DFT results

compound  symmetry  system  functional  remark  substitutional energy [eV]
AlIr2Y3Mg3  P31m, #157  point defect Ag_Ir, site fraction 1/6  AM05  doubtful: it includes the strain energy of another functional's geometry  0.53